Within r²SCAN molecular dynamics, the recoil ejection of Si(OH) from the surface of α-cristobalite SiO2(101) with 4.9 single silanols per nm² (single trajectory, recoil energy 25.19 eV, whole Si(OH) group kicked along the outward surface normal, 3 Si–O bonds to the surface, group's Si atom 1.59 Å below the topmost atom, 1.63 nm² cell, 0 K) is found to have a magnetisation integrated within the Si(OH) group's atomic spheres at t = 58.25 fs of 0.00 μB, a magnetisation integrated within the Si(OH) group's atomic spheres at t = 71.58 fs of 0.03 μB and a magnetisation integrated within the Si(OH) group's atomic spheres at t = 86.33 fs of 0.18 μB.
The recoil ejection of Si(OH) from the surface of β-Si3N4(0001) with 6.0 OH and 6.0 NH per nm² (kick along the outward normal to the group Si(OH) as a whole, which has 3 Si-N bonds to the surface and whose Si lies 1.31 Å below the highest atom, 1.50 nm² cell at 0 K, one trajectory after a recoil of 22.09 eV) was studied in r²SCAN molecular dynamics, where its magnetisation integrated within the Si(OH) group's atomic spheres at t = 59.42 fs equals 0.01 μB, its magnetisation integrated within the Si(OH) group's atomic spheres at t = 72.65 fs equals 0.02 μB and its magnetisation integrated within the Si(OH) group's atomic spheres at t = 87.98 fs equals 0.16 μB.